{"compound": "a-InGaZnO4 (6.9 OH/nm²)", "system": "surface O atom (bonded to Ga, and to W of the adsorbate; 0.5 Å below the adsorbate-free surface's top heavy atom) beside the adsorbed product of the step O-H* + O-W(NtBu)2(NMe2)* → (O)2W(NtBu)2* + HNMe2 (earlier: W(NtBu)2(NMe2)2 binds at O-H and loses NMe2 as HNMe2), adsorbed at a surface density of 0.86 × 10¹⁴ per cm²", "method": "PBEsol ΔSCF on r2SCAN+rVV10 geometries", "remark": "its lab check passed, but had no case like this; one small patch, and a learned potential made the glass; the surface is metastable, as it has a lower form; the product may have lower forms", "binding energy Eb of the oxygen 1s level with respect to the vacuum level of the surface without adsorbates (calibrated to one measured line) [eV]": 535.50, "binding energy offset of the oxygen 1s photoemission peak from the substrate's own peak [eV]": 0.85}
{"compound": "In_Hf defect near the interface between amorphous HfO2 and the amorphous InGa3Zn2O8 beneath it", "system": "at a depth of 0.4 Å in amorphous HfO2 from interface 1, 6-fold coordinated by O", "method": "HISS", "remark": "one site in one model; a metastable level in HSE06; involves a charge at which the stack's own anions bond to each other; not converged with the cell's size; the same calculation in HSE06 missed its lab check", "(+1/0) charge transition level above the VBM of amorphous InGa3Zn2O8 [eV]": 2.69}
{"compound": "aqueous In(OH)2(H2O)-PH2 + OH⁻ reaction (In–P cleavage, InP cluster model)", "system": "1 additional explicit water molecule(s), etchant 1 mol/L, hydrolysis pathway", "method": "r2SCAN-D4/SMD//B3LYP-D4", "remark": "this method missed its lab check; the metal has fewer neighbors than in many solids, so may react far more easily than its film; the metal may hold too few waters; with so few waters the barrier may be far off; ωB97M-V's barriers on metals are below measured ones", "Δ‡G at 25 °C (greatest increase from the reactants or any preceding local minimum) [kJ mol⁻¹]": 103.9, "per-bond log10 TST rate (rate in s⁻¹) for 1 M etchant at T = 25 °C": -5.4}
{"compound": "fluorinated MgO(111) with 13.1 bridging F per nm² and 2.2 adsorbed HF per nm²", "system": "surface unit cell of 0.92 nm²", "method": "rev-vdW-DF2//r2SCAN+rVV10", "shift of the vacuum level from the unmodified surface, relative to the potential deep in the slab [eV]": 0.57}
{"compound": "a-In-Ga-O (cation ratio In:Ga = 1:2)", "system": "O atom (neighbours Ga at 1.85 Å (which has 4 O), In at 2.10 Å (5 O), In at 2.16 Å (5 O)), defect-free, melt-quenched sample 5", "method": "r2SCAN ΔSCF", "remark": "not checked against measurements; a learned potential made the glass", "O 1s core-level binding energy shift relative to the O average in the defect-free film [eV]": 0.24}
{"compound": "a-Ga-Zn-O (cation ratio Ga:Zn = 1:2)", "system": "O atom (bonded to 3 Ga; 3.14 Å from the defect) at an O vacancy holding one H (charge -1; as H on metal; the missing O was bonded to 2 Ga and 1 Zn; nearest metals Zn at 1.8 Å, Ga at 1.9 Å, Ga at 2.1 Å, Zn at 2.7 Å and Ga at 3.4 Å)", "method": "LAK on r2SCAN geometries", "remark": "such values missed their lab check; a learned potential made the glass; metals trap two of the electrons, and in HSE06 such forms are almost never as stable as charge +1", "NQCC C_Q for ¹⁷O [MHz]": 5.15}
{"compound": "amorphous In-Zn oxide (In:Zn = 1:2)", "system": "O atom (bonded to 2 In and 2 Zn; 3.86 Å from the defect) at interstitial H (charge -1; as a hydroxyl; nearest metals Zn at 2.2 Å, Zn at 2.4 Å, Zn at 2.5 Å, In at 2.7 Å and In at 2.7 Å)", "method": "r²SCAN", "remark": "such values missed their lab check; a learned potential made the glass; metals trap two of the electrons, and in HSE06 such forms are almost never as stable as charge +1; includes a lasting rearrangement of the glass", "NQCC C_Q for ¹⁷O [MHz]": 1.92, "quadrupolar asymmetry": 0.74}
{"compound": "amorphous phase of In-Ga-Zn-O with 5:1:6 cation stoichiometry", "system": "O atom (of a hydroxyl; neighbours In at 2.12 Å (which has 5 O), In at 2.14 Å (5 O), In at 2.63 Å (6 O); H at 0.991 Å; 0.99 Å from the defect) at interstitial H (charge +1; as a hydroxyl; nearest metals Ga at 2.6 Å, In at 2.7 Å, In at 2.8 Å, In at 2.9 Å and Zn at 3.3 Å), broadening width 1 eV, energies corrected to reproduce the experimental peak in ZnO", "method": "r2SCAN with half a core hole", "remark": "such values missed their lab check; a learned potential made the glass", "O K-edge absorption onset at a cross section of 0.25 Mb [eV]": 533.13, "centre of gravity of the oxygen K-edge X-ray absorption spectrum over 528–548 eV [eV]": 539.84, "energy of the 1st of 4 peaks in the oxygen K-edge X-ray absorption spectrum [eV]": 534.6, "O K-edge NEXAFS peak energy (2nd peak out of 4) [eV]": 539.9, "energy of the 3rd of 4 absorption maxima at the oxygen K edge [eV]": 544.8, "O K-edge NEXAFS peak position (4th of 4) [eV]": 547.1}
{"compound": "gaseous SnH2(tBu)", "system": "name: (tert-butyl)dihydridotin", "method": "G0W0@ωB97X-D3(BJ)//ωB97X-D3(BJ)", "remark": "not checked against measurements", "ionisation energy of occupied level 1, counted from the highest, degenerate levels grouped [eV]": 7.8, "ionisation energy of occupied level 2, counted from the highest, degenerate levels grouped [eV]": 9.4, "ionisation energy of occupied level 3, counted from the highest, degenerate levels grouped [eV]": 9.8, "ionisation energy of occupied level 4, counted from the highest, degenerate levels grouped [eV]": 11.1, "ionisation energy of occupied level 5, counted from the highest, degenerate levels grouped [eV]": 11.4, "ionisation energy of occupied level 6, counted from the highest, degenerate levels grouped [eV]": 12.0}
{"compound": "reaction SiH3N(CH3)2* → N(CH3)2* + SiH3* on Si-terminated CoSi2(111) precovered with 3.6 N(CH3)2 per nm²", "system": "1.12 nm² surface supercell", "method": "rev-vdW-DF2", "remark": "this method missed its lab check on clean surfaces' barriers; the barrier may be too high, as the path starts above the reactants' lowest state; the layer rearranges into a higher form than its reference, and a lower one may exist; the path may rise further; a lower path may have been missed; only an estimate, as no saddle converged", "Ea from the adsorbed reactant [eV]": 1.72, "transition-state energy referenced to the vapour-phase reactant [eV]": 1.28}
{"compound": "amorphous SiO2 with 4.1 OH per nm²", "system": "band of the Si-C stretch of C bonded to two C and Si (mixed with the C-C stretch of CH bonded to two C; bend of CH bonded to two C; one mode per cell) at the reacting site after the step O-H* + SiPh(OMe)3 → O-SiPh(OMe)2* + MeOH, 1.5 nm² cell", "method": "GGA-PBEsol", "remark": "such values missed their lab check in r2SCAN+rVV10; one small patch, and a learned potential made the glass; the product may have lower forms", "wave number (harmonic) [cm^-1]": 1122}
{"compound": "amorphous In-Ga-Zn oxide (In:Ga:Zn = 1:1:4)", "system": "O atom (bonded to 2 Ga and 1 Zn; 3.16 Å from the defect) at an O vacancy (charge +2; the missing O was bonded to 1 Ga and 2 Zn; nearest metals Zn at 2.1 Å, Zn at 2.3 Å, Ga at 2.9 Å, Zn at 3.1 Å and Zn at 3.2 Å)", "method": "r²SCAN", "remark": "such values missed their lab check; a learned potential made the glass", "NQCC C_Q for ¹⁷O [MHz]": 4.48, "quadrupolar asymmetry": 0.62}
{"compound": "wurtzite AlN", "system": "vacancy-Hf pair (V_Al–Hf_Al), charge +1, spin 3/2, about Cs symmetry, nucleus: N with 2 Al at 1.84 Å and 1 Hf at 1.96 Å, 3.27 Å from the atom with the most spin", "method": "DD-PBE0 on HSE06 geometries", "remark": "the ground state is unsure", "isotropic ¹⁴N hfcc [MHz]": 5.72, "nitrogen-14 anisotropic hyperfine parameter (A∥ − a)/2 [MHz]": 2.36, "¹⁴N nuclear quadrupole coupling constant [MHz]": -1.58, "N↑ − N↓ in the atom's Voronoi cell [electrons]": 0.152}
{"compound": "second transition state in the aqueous cleavage of the Ge-O bond of Ge(OH)3-OSiH3 (a cluster model of SiGe's oxide) by F⁻", "system": "no further explicit waters, etchant at 1 mol/L, associative path; at this point: Ge-O breaks", "method": "ωB97M-V/SMD//B3LYP-D4", "Ge-O Wiberg bond order (bond to the leaving group)": 0.07, "charge of the central Ge in Knizia's intrinsic atomic orbital scheme [e]": 1.82, "leaving-oxygen IAO charge [e]": -1.12}
{"compound": "corundum (Al2O3)", "system": "Y-Ga pair (Y_Al–Ga_Al), charge state 0", "method": "r²SCAN", "mean Bader charge per atom for 3 O atoms lying 1.6 Å from the defect center [e]": -1.56, "mean Bader charge per atom for 6 O atoms lying 2.9 Å from the defect center [e]": -1.59, "mean Bader charge per atom for 5 Al atoms lying 2.9 Å from the defect center [e]": 2.52, "mean Bader charge per atom for 2 O atoms lying 4.6 Å from the defect center [e]": -1.68}
{"compound": "amorphous Ru50Zr50 with one added Pd atom", "system": "relaxation started from the biggest holes in the network, averaged over sites", "method": "r²SCAN", "remark": "a learned potential made the glass", "net Bader charge on Pd in the relaxed resting position [e]": -1.21, "Bader volume of Pd at its equilibrium site [Å^3]": 21.1, "magnetic moment of Pd at its equilibrium site [μ_B]": 0, "nearest-neighbor distance of Pd in the relaxed structure [Å]": 2.64}